Simulation summary

At the PBEsol+U level, ScTiIrO6 (No. 163) shows a highest polar longitudinal frequency of 727 cm-1.
According to DFT (r2SCAN), BaGe2O5 (Cmce) has a highest polar longitudinal frequency of 890 cm-1.
At the r2SCAN and r2SCAN+rVV10 level, beta-Cu2HgI4 (I-42m) shows a highest polar longitudinal frequency of 142 cm-1.
According to DFT (r2SCAN), Na2TiO3 (No. 15) has a highest polar longitudinal frequency of 859 cm-1.
At the DFT (r2SCAN) level, Mg3Al14O24 (No. 8) shows a highest polar longitudinal frequency of 920 cm-1.
According to r2SCAN+U and HSE06, MnTa2O6 (Pbcn) has a highest polar longitudinal frequency of 877 cm-1.
At the DFT (r2SCAN) level, Cu2Nb8O21 (No. 12) shows a highest polar longitudinal frequency of 978 cm-1.
According to r2SCAN+U and HSE06, BaCr2(P2O7)2 (No. 2) has a highest polar longitudinal frequency of 1291 cm-1.
According to DFT (r2SCAN), BiRhS (No. 198) has a highest polar longitudinal frequency of 312 cm-1.
At the r2SCAN and HSE06 level, CaCu3Sn4O12 (No. 204) shows a highest polar longitudinal frequency of 728 cm-1.
At the DFT (r2SCAN) level, AgBO2 (C2/m) shows a highest polar longitudinal frequency of 1154 cm-1.
At the r2SCAN and r2SCAN+rVV10 level, AgAlSiSe4 (No. 82) shows a highest polar longitudinal frequency of 436 cm-1.
According to DFT (r2SCAN), SrTe3O8 (No. 84) has a highest polar longitudinal frequency of 731 cm-1.
According to DFT (r2SCAN), Ag2Mg2TeO6 (No. 12) has a highest polar longitudinal frequency of 736 cm-1.
According to r2SCAN and r2SCAN+rVV10, 2H-WSe2 (P63/mmc) has a highest polar longitudinal frequency of 309 cm-1.
At the r2SCAN and r2SCAN+rVV10 level, RbI3 (No. 62) shows a highest polar longitudinal frequency of 165 cm-1.
According to r2SCAN and r2SCAN+rVV10, Ca2SnSe3 (No. 164) has a highest polar longitudinal frequency of 258 cm-1.
At the r2SCAN and r2SCAN+rVV10 level, ZrSe2 (No. 166) shows a highest polar longitudinal frequency of 263 cm-1.
According to r2SCAN and r2SCAN+rVV10, InSe3 (No. 1) has a highest polar longitudinal frequency of 239 cm-1.
At the DFT (r2SCAN) level, La2YInO6 (No. 14) shows a highest polar longitudinal frequency of 611 cm-1.
According to r2SCAN and r2SCAN+rVV10, K3SiTe3 (No. 12) has a highest polar longitudinal frequency of 363 cm-1.
At the DFT (r2SCAN) level, Ca4Si2O7F2 (No. 14) shows a highest polar longitudinal frequency of 1075 cm-1.
At the r2SCAN and r2SCAN+rVV10 level, BiS2 (No. 12) shows a highest polar longitudinal frequency of 300 cm-1.
According to r2SCAN+U and HSE06, monoclinic Ce2Si2O7 has a highest polar longitudinal frequency of 1131 cm-1.